Calculated properties

Calculations on Ge4SnSiN8 [Pm] with GGA-PBEsol yield an arithmetic mean of the Voigt and Reuss shear moduli of 60.92 GPa, a Hill-averaged Young's modulus of 164.0 GPa, a highest Gamma-point phonon wavenumber of the calculated cell of 949.5 cm^-1 and a mixing enthalpy with respect to Pm Ge2SiN4 and Pm Ge2SnN4 of 30.43 meV/atom.

With PET-OMAD-S (machine-learned potential), we obtain for zinc-blende SiGe an arithmetic mean of the Voigt and Reuss shear moduli of 46.37 GPa, a Hill-averaged Young's modulus of 115.7 GPa, an elastic stiffness c11 of 120.8 GPa, an elastic stiffness c12 of 54.36 GPa, an elastic stiffness c44 of 57.97 GPa and a νH of 0.248.

Calculations on Ti3AgCuTeP6O24 [No. 146] with MACE-MPA-0 (machine-learned potential) yield an arithmetic mean of the Voigt and Reuss shear moduli of 32.17 GPa, a Hill-averaged Young's modulus of 85.67 GPa, an elastic stiffness c11 of 135.7 GPa, an elastic stiffness c12 of 51.27 GPa, an elastic stiffness c13 of 63.48 GPa and an elastic stiffness c33 of 135.5 GPa.

With PET-MAD-S 1.6 (machine-learned potential), we obtain for NbMoGe2Si2 [Pm] an arithmetic mean of the Voigt and Reuss shear moduli of 125.3 GPa, a Hill-averaged Young's modulus of 298.7 GPa and a νH of 0.192.

Calculations on intermetallic Fe3Co2Ni [No. 123] with PET-OMat-S (machine-learned potential) yield an arithmetic mean of the Voigt and Reuss shear moduli of 36.19 GPa, a Hill-averaged Young's modulus of 101.1 GPa, an elastic stiffness c11 of 171.7 GPa, an elastic stiffness c12 of 170.9 GPa, an elastic stiffness c13 of 150.6 GPa and an elastic stiffness c33 of 184.5 GPa.

Calculations on Pd5Pt3Ge4Si4 [Pm] with PET-OMat-S (machine-learned potential) yield an arithmetic mean of the Voigt and Reuss shear moduli of 51.19 GPa, a Hill-averaged Young's modulus of 136.8 GPa, a highest Gamma-point phonon wavenumber of the calculated cell of 371.7 cm^-1 and a mixing enthalpy with respect to Pm Pt2GeSi and Pm Pd2GeSi of -12.43 meV/atom.

With rigid-ion Morse (force field), we obtain for SnGeSi4O12 [No. 5] an arithmetic mean of the Voigt and Reuss shear moduli of 22.03 GPa, a Hill-averaged Young's modulus of 51.75 GPa, a highest Gamma-point phonon wavenumber of the calculated cell of 1063 cm^-1, a νH of 0.174, a vL (polycrystal) of 4.157 km s⁻¹ and a polycrystalline transverse sound velocity of 2.611 km s⁻¹.

With PET-OMat-S (machine-learned potential), we obtain for intermetallic Y2Hf2ZrTi3 [No. 42] an arithmetic mean of the Voigt and Reuss shear moduli of 37.49 GPa, a Hill-averaged Young's modulus of 95.14 GPa, a highest Gamma-point phonon wavenumber of the calculated cell of 216.3 cm^-1 and a mixing enthalpy with respect to Pmm2 YHfZr2 and Pmm2 YHfTi2 of -6.267 meV/atom.

With PET-MAD-S 1.6 (machine-learned potential), we obtain for ZrHf5CN5 [No. 8] an arithmetic mean of the Voigt and Reuss shear moduli of 143.1 GPa, a Hill-averaged Young's modulus of 353.5 GPa, a highest Gamma-point phonon wavenumber of the calculated cell of 596.5 cm^-1, a mixing enthalpy with respect to C2/m Hf6CN5 and C2/m Zr6CN5 of -6.602 meV/atom, a νH of 0.235 and a vL (polycrystal) of 5.769 km s⁻¹.

With PET-OMat-S (machine-learned potential), we obtain for Al3Ga2As3Sb2 [No. 160] an arithmetic mean of the Voigt and Reuss shear moduli of 32.16 GPa, a Hill-averaged Young's modulus of 80.46 GPa, an elastic stiffness c11 of 99.20 GPa, an elastic stiffness c12 of 32.13 GPa, an elastic stiffness c13 of 27.16 GPa and an elastic stiffness c33 of 114.1 GPa.

With SevenNet-l3i5 (machine-learned potential), we obtain for Hf2VRe3 [P63/mmc] an arithmetic mean of the Voigt and Reuss shear moduli of 9.68 GPa, a Hill-averaged Young's modulus of 28.64 GPa, an elastic stiffness c11 of 260.2 GPa, an elastic stiffness c12 of 224.7 GPa, an elastic stiffness c13 of 213.8 GPa and an elastic stiffness c33 of 258.3 GPa.

Calculations on Ge13Si [No. 160] with GGA-PBEsol yield an arithmetic mean of the Voigt and Reuss shear moduli of 47.88 GPa, a Hill-averaged Young's modulus of 116.6 GPa, an elastic stiffness c11 of 137.8 GPa, an elastic stiffness c12 of 37.10 GPa and an elastic stiffness c13 of 30.86 GPa.

With GGA-PBE, we obtain for Ga3Al3As3Bi2Sb [No. 8] an arithmetic mean of the Voigt and Reuss shear moduli of 28.10 GPa, a Hill-averaged Young's modulus of 71.15 GPa, a νH of 0.266, a vL (polycrystal) of 4.090 km s⁻¹, a polycrystalline transverse sound velocity of 2.309 km s⁻¹ and a ΘD (elastic) of 252.8 K.

Calculations on Ru2PtNi [Pmmm] with MACE-MPA-0 (machine-learned potential) yield an arithmetic mean of the Voigt and Reuss shear moduli of 122.7 GPa, a Hill-averaged Young's modulus of 319.6 GPa, a νH of 0.303, a vL (polycrystal) of 5.601 km s⁻¹, a polycrystalline transverse sound velocity of 2.979 km s⁻¹ and a ΘD (elastic) of 414.2 K.

Calculations on Y2ScInN4 (yttrium scandium indium nitride) [No. 166] with PET-OMAD-S (machine-learned potential) yield an arithmetic mean of the Voigt and Reuss shear moduli of 101.4 GPa, a Hill-averaged Young's modulus of 253.2 GPa, an elastic stiffness c11 of 323.7 GPa, an elastic stiffness c12 of 100.0 GPa, an elastic stiffness c13 of 87.89 GPa and an elastic stiffness c33 of 311.5 GPa.

With r²SCAN, we obtain for Si3As4 [No. 215] an arithmetic mean of the Voigt and Reuss shear moduli of 46.67 GPa, a Hill-averaged Young's modulus of 113.3 GPa, an elastic stiffness c11 of 111.0 GPa, an elastic stiffness c12 of 43.49 GPa, an elastic stiffness c44 of 57.95 GPa and a νH of 0.214.

Calculations on HfTiV2O8 (hafnium titanium vanadium oxide) [No. 71] with PET-OMat-S (machine-learned potential) yield an arithmetic mean of the Voigt and Reuss shear moduli of 106.4 GPa, a Hill-averaged Young's modulus of 273.6 GPa and a νH of 0.286.

With PET-OMAD-S+D3(BJ) (machine-learned potential), we obtain for La2GeI2 [No. 12] an arithmetic mean of the Voigt and Reuss shear moduli of 8.21 GPa, a Hill-averaged Young's modulus of 22.44 GPa and a νH of 0.366.

Calculations on Cu4BrCl3 [P-43m] with PET-OMAD-S+D3(BJ) (machine-learned potential) yield an arithmetic mean of the Voigt and Reuss shear moduli of 8.46 GPa, a Hill-averaged Young's modulus of 24.37 GPa, a highest Gamma-point phonon wavenumber of the calculated cell of 269.3 cm^-1, a mixing enthalpy with respect to F-43m CuCl and F-43m CuBr of 1.102 meV/atom, a νH of 0.440 and a vL (polycrystal) of 3.999 km s⁻¹.

Calculations on Sn2ZrHfS4Se4 [No. 12] with PBE+D3(BJ) yield an arithmetic mean of the Voigt and Reuss shear moduli of 19.28 GPa, a Hill-averaged Young's modulus of 48.98 GPa, a highest Gamma-point phonon wavenumber of the calculated cell of 306.4 cm^-1, a mixing enthalpy with respect to P2/m HfSnS2Se2 and P2/m ZrSnS2Se2 of 0.267 meV/atom and a νH of 0.270.

Calculations on Al2Ga4Sb2PN3 [No. 6] with PET-MAD-S 1.6 (machine-learned potential) yield an arithmetic mean of the Voigt and Reuss shear moduli of 33.76 GPa, a Hill-averaged Young's modulus of 88.50 GPa and a highest Gamma-point phonon wavenumber of the calculated cell of 757.4 cm^-1.

With EAM (force field), we obtain for intermetallic Ni2Al5 [No. 166] an arithmetic mean of the Voigt and Reuss shear moduli of 49.37 GPa, a Hill-averaged Young's modulus of 129.8 GPa, an elastic stiffness c11 of 183.6 GPa, an elastic stiffness c12 of 81.91 GPa, an elastic stiffness c13 of 76.71 GPa and an elastic stiffness c33 of 211.6 GPa.

With PET-OMat-S (machine-learned potential), we obtain for La2Ni4Zn3Ge3 (lanthanum nickel zinc germanide) [No. 191] an arithmetic mean of the Voigt and Reuss shear moduli of 43.20 GPa, a Hill-averaged Young's modulus of 112.5 GPa, an elastic stiffness c11 of 145.6 GPa, an elastic stiffness c12 of 59.86 GPa, an elastic stiffness c13 of 71.53 GPa and an elastic stiffness c33 of 159.6 GPa.

With PET-OMat-S (machine-learned potential), we obtain for PdNiGe2 (palladium nickel germanide) [No. 31] an arithmetic mean of the Voigt and Reuss shear moduli of 43.23 GPa, a Hill-averaged Young's modulus of 116.0 GPa, a νH of 0.341, a vL (polycrystal) of 4.605 km s⁻¹, a polycrystalline transverse sound velocity of 2.260 km s⁻¹ and a ΘD (elastic) of 304.9 K.

Calculations on GaAl3N3P [P3m1] with MACE-MPA-0 (machine-learned potential) yield an arithmetic mean of the Voigt and Reuss shear moduli of 70.97 GPa, a Hill-averaged Young's modulus of 182.5 GPa, an elastic stiffness c11 of 229.7 GPa, an elastic stiffness c12 of 89.77 GPa, an elastic stiffness c13 of 91.54 GPa and an elastic stiffness c33 of 275.3 GPa.

In experiments on GaP (F-43m), the shear modulus is 56.5 GPa, the Young's modulus is 142.9 GPa (zincblende, isotropic polycrystal average), the C11 is 143.9 GPa (zinc blende), the C12 is 62.03 GPa (zinc blende, 300 K), the C44 is 70.47 GPa (single crystal, 300 K) and the Poisson's ratio is 0.31 (single crystal). Calculations on cubic gallium phosphide with GGA-PBE yield an arithmetic mean of the Voigt and Reuss shear moduli of 52.01 GPa, a Hill-averaged Young's modulus of 127.6 GPa, an elastic stiffness c11 of 128.0 GPa, an elastic stiffness c12 of 52.80 GPa, an elastic stiffness c44 of 64.63 GPa and a νH of 0.227.

Calculations on intermetallic CuNi11Al4 [No. 221] with EAM (force field) yield an arithmetic mean of the Voigt and Reuss shear moduli of 33.60 GPa, a Hill-averaged Young's modulus of 91.53 GPa, a highest Gamma-point phonon wavenumber of the calculated cell of 335.2 cm^-1 and a mixing enthalpy with respect to Fm-3m Cu3Al and Fm-3m Ni3Al of 4.868 meV/atom.

With GGA-PBEsol, we obtain for Ga4SbAs3 [P-43m] an arithmetic mean of the Voigt and Reuss shear moduli of 38.49 GPa, a Hill-averaged Young's modulus of 96.13 GPa, a mixing enthalpy with respect to F-43m GaSb and F-43m GaAs of 25.11 meV/atom, a νH of 0.249, an empirical-model Hv of 5.812 GPa and a vL (polycrystal) of 4.624 km s⁻¹.

Experimentally, ZnSnAs2 (I-42d) has a Young's modulus of 98 GPa. Calculations on ZnSnAs2 (zinc tin arsenide) [No. 156] with PET-MAD-S 1.6 (machine-learned potential) yield an arithmetic mean of the Voigt and Reuss shear moduli of 30.27 GPa, a Hill-averaged Young's modulus of 76.81 GPa, an elastic stiffness c11 of 105.6 GPa, an elastic stiffness c12 of 41.56 GPa, an elastic stiffness c13 of 22.73 GPa and an elastic stiffness c33 of 113.0 GPa.

Calculations on Hg4SeS3 [No. 215] with AM05 (remark: doubtful) yield an arithmetic mean of the Voigt and Reuss shear moduli of 11.69 GPa, a Hill-averaged Young's modulus of 32.75 GPa, a νH of 0.400, a vL (polycrystal) of 3.071 km s⁻¹, a polycrystalline transverse sound velocity of 1.252 km s⁻¹ and a ΘD (elastic) of 140.3 K.

Calculations on HfWCo [Fmmm] with MACE-MPA-0 (machine-learned potential) yield an arithmetic mean of the Voigt and Reuss shear moduli of 43.82 GPa and a Hill-averaged Young's modulus of 121.1 GPa.

Calculations on Al2AsSb [No. 156] with GGA-PBEsol yield an arithmetic mean of the Voigt and Reuss shear moduli of 31.93 GPa, a Hill-averaged Young's modulus of 81.50 GPa, an elastic stiffness c11 of 107.1 GPa, an elastic stiffness c12 of 41.24 GPa and an elastic stiffness c13 of 31.03 GPa.